Computed values

HSE06 predicts that the potassium zirconium oxide KZrO3 (space group #12) has a computed electronic band gap of 4.88 eV.
r2SCAN+SOC gives Ta2Zn3Pt3 intermetallic (space group #26) (2 + 2 superlattice) a computed electronic band gap of 0.00 eV.
HSE06 gives Er2B3C2 (space group Cmmm) a computed electronic band gap of 0.00 eV.
HSEsol predicts that GaInCdZnAg2 (space group #6) (2 + 2 superlattice) has a computed electronic band gap of 0.00 eV.
HISS gives CoLaGeP (space group #129) a computed electronic band gap of 0.00 eV.
mBEEF predicts that Nb2Hf2C2SeS (space group #156) (2 + 2 superlattice) has a computed electronic band gap of 0.00 eV.
HSE06 predicts that Sc2AlGaN4 (space group Pm) (3 + 3 superlattice) has a computed electronic band gap of 3.82 eV.
rev-vdW-DF2 predicts that the tin lead oxide SnPbO2 (space group #25) (3 + 3 superlattice) has a computed electronic band gap of 0.29 eV.